DFT results

Compound & Space group & Case & Functional & Remark & E_vac − E_VBM [eV] \\
\hline
Si2GeSn & Fmm2 & (110) surface, 13.0 Å film, hydrogen-capped & HISS & - & 4.94 \\
In2Al3As5 & Cm & (010) surface, 4.1 Å film & DFT (PBEsol) & - & 5.43 \\
Pb2CdS2Se & P1 & (010) slab, 4.2 Å thin film & DFT (PBEsol) & - & 5.14 \\
Zn2WO4 & C2/c & (001) slab, 4.3 Å thin film & HISS & doubtful: the cells may differ in a second way, such as a distortion that only some of them made, so their differences needn't come from the stated change & 5.66 \\
CdZn2O3 & I-4m2 & (100) slab, 5.0 Å thin film & hybrid DFT (HSE06) & - & 6.27 \\
CsAuSe2S & C2/c & (001) slab, 3.5 Å thin film & MS0 & - & 4.98 \\
CsNa2H3 & Immm & (100) slab, 8.2 Å thin film & mBEEF & - & 4.38 \\
VTe2 (vanadium ditelluride) & R3m & atomically thin sheet, 1L & r2SCAN+D3(BJ)+SOC & - & 5.13 \\
Y2NiAs2 & P63/mmc & (11-20) slab, 8.1 Å thin film & DFT (PBEsol) & - & 3.79 \\
ScBi2AlO6 & P21/c & (010) slab, 11.2 Å thin film & DFT (PBEsol) & - & 5.58 \\
ordered GaP0.2As0.6Sb0.2 & R3m & (11-20) slab, 6.1 Å thin film & DFT (r2SCAN) & - & 5.23 \\
Cu3O2F2 & P21/c & (010) slab, 12.0 Å thin film & MS-B86bl & - & 5.52 \\
Ba2AgAuAs2 & P-6m2 & (11-20) slab, 6.8 Å thin film & hybrid DFT (HSE06) & - & 3.86 \\
Rb2CdF4 & I4/mmm & (001) slab, 20.7 Å thin film & LDA+SOC & - & 5.94 \\
InSiS3 & C2/m & sheet, 1 layer & r2SCAN+rVV10 & - & 6.25 \\
SrO2 (strontium peroxide) & Immm & (110) slab, 9.1 Å thin film & DFT (PBEsol) & - & 3.89 \\
Zr2Pt3Se10 & C2/m & atomically thin sheet, 1L & SG4 & - & 5.16 \\
AsP & - & Ge substituting for As in a sheet, 12.5% Ge & SOGGA & - & 5.23 \\
Cd2OSe & Pnma & (100) slab, 6.0 Å thin film & HSE03 & - & 5.30 \\
In3GaP3Sb & Amm2 & (010) surface, 16.7 Å film & hybrid DFT (HSE06) & - & 4.86 \\
In2AsBi & I-42d & (110) slab, 9.2 Å thin film & PBEsol+D3 & - & 4.52 \\
Tl4InBr5 & I4/m & (110) surface, 7.3 Å film & HISS+SOC & - & 5.70 \\
BaYNO & Pca21 & (100) surface, 10.7 Å film & DFT (r2SCAN) & - & 2.69 \\
trirutile zinc tantalate & - & (001) slab, 9.2 Å thin film & DFT (PBEsol) & - & 7.79 \\
PbGe2Br6 & C2/m & atomically thin sheet, 3 monolayers & hybrid DFT (HSE06) & - & 7.07 \\
CaYIr & F-43m & (110) slab, 7.1 Å thin film & TASK & - & 2.46 \\
Cs2ThI6 & Fm-3m & (111) slab, 6.9 Å thin film & DFT (PBEsol) & - & 5.95 \\
SrCaHgP2 & Cmc21 & (100) slab, 8.5 Å thin film & sX-LDA & - & 4.24 \\
Cs2K2HgSb2 & R-3m & (11-20) slab, 6.1 Å thin film & DFT (LDA) & - & 2.02 \\
KScTi2O6 & C2/c & (001) slab, 8.8 Å thin film & hybrid DFT (HSE06) & - & 6.80 \\
Li2CaAg2As2 & R-3m & (10-11) slab, 7.5 Å thin film & DFT (PBEsol) & - & 3.56 \\
Sr2Sb2Te & I4/mmm & (101) slab, 4.2 Å thin film & DFT (PBEsol) & - & 3.25 \\